First-principles data

* hydroxyl-terminated monoclinic HfO2 (-111) (terminal OH: 2.3 nm⁻², bridging OH: 2.3 nm⁻², H2O: 2.3 nm⁻²), F atom (bonded to Hf of the surface; accepting an H bond from O) of reacted NF3 (split into FNO (with O from the slab, with no bond to the surface) and 2 × F (on Hf)), 0.76 nm⁻² coverage: r²SCAN ΔSCF on r²SCAN+rVV10 geometries (remark: not checked against measurements; other products may be lower) F 1s core-level shift (CLS) from the line of F bound to N in gas-phase NF3 -5.69 eV, initial-state component of the F 1s binding energy shift with respect to F bound to N in gaseous NF3 -3.83 eV, final-state term of ΔBE(F 1s) vs. gas-phase NF3 (reference F bonded to N) -1.86 eV